1. tetragonal C2 Cr2 Mn5 Ti10 (space group I4/mmm, tetragonal), double counting: fixed, bands: pbesol, kelvin: 600: PBEsol+DMFT at 600 K with a fixed double counting, paramagnetic energy gap from paramagnetic DMFT 0.0 eV, m*/m_DFT from DMFT 1.74, γ_DMFT per f.u. 103.2 mJ/(mol K²), max. long-lived local moment m_z (DMFT, PM phase) 1.19 μ_B, maximum instantaneous local moment along a single axis (DMFT) 2.35 μ_B
2. hexagonal Al3 Ca2 Mn1 (space group P63/mmc, hexagonal), double counting: fixed, bands: pbesol, kelvin: 600: PBEsol+DMFT at 600 K with a fixed double counting, paramagnetic energy gap from paramagnetic DMFT 0.0 eV, max. long-lived local moment m_z (DMFT, PM phase) 3.24 μ_B, maximum instantaneous local moment along a single axis (DMFT) 3.43 μ_B
3. orthorhombic Cr1 Mo1 Pt1 Rh5 (space group Amm2, orthorhombic), double counting: fixed, bands: r2scan, kelvin: 600: r2SCAN+DMFT at 600 K with a fixed double counting, paramagnetic energy gap from paramagnetic DMFT 0.0 eV, long-time μ_loc (DMFT) 1.65 μ_B, DMFT instantaneous local magnetic moment 2.66 μ_B
4. tetragonal N12 Na1 Sr5 Ti4 V2 (space group P4mm, tetragonal), double counting: following, bands: r2scan, kelvin: 600: r2SCAN+DMFT at 600 K, paramagnetic energy gap from paramagnetic DMFT 0.0 eV, max. long-lived local moment m_z (DMFT, PM phase) 0.46 μ_B, maximum instantaneous local moment along a single axis (DMFT) 1.66 μ_B